## Zn2Mg3Se5 in I-4m2, tetragonal
GGA-PBEsol results
calculated band-gap energy: 1.85 eV

## Bi4SnS7 in P-3m1, trigonal, under uniaxial strain of +1.2% in the [11-20] direction
r2SCAN+rVV10 results
min. optical phonon freq. at Γ (imag. as negative): 15.96 cm^-1

## Zr4Te3Se in C2, monoclinic
PET-OMat-S (machine-learned potential) results
formation energy from the elements: -0.97 eV per atom

## HfSnSiGeO7 in P1, triclinic
GGA-PBEsol results
electron band mass: 1.41 m_0

## Al2SrPo4 in I422, tetragonal
PET-MAD-S 1.6 (machine-learned potential) results
formation energy from the elements: -0.73 eV per atom

## Heusler AlCo2Ti, +3.6% equibiaxial strain in (001), other strain components zero
TASK results
remark: doubtful
total magnetic moment per atom: 0.25 Bohr magnetons per atom
expt.: unstrained AlCo2Ti (Fm-3m): saturation moment per atom = 0.177 μB (at 4.2 or 5 K)

## B5N2P2As in Imm2, orthorhombic
mBJ results
calculated band-gap energy: 1.64 eV

## SrLaNi2Sb2 in P-3m1
r2SCAN+rVV10 results
formation energy from the elements: -0.86 eV per atom